* calcium manganese telluride CaMnTe2 (R-3m): r²SCAN atomic volume 28.7 Å3/atom
* Sc3Ni4Ge4 (Immm), (001) surface, no spin: r2SCAN+rVV10 E_surf 1.80 J/m²
* nickel germanide Ni5Ge (Cmme): r²SCAN Fermi velocity (RMS average) 1.67 10⁵ m/s, plasma frequency along the a axis 2.60 eV, plasma frequency along the b axis 2.97 eV, ω_p,c 1.98 eV
* barium copper scandium telluride BaCuScTe3 (Cmcm): r²SCAN mass density 5.88 g/cm^3, energy relative to competing phases -23 meV atom⁻¹, cohesive energy (E_coh) 4.16 eV atom⁻¹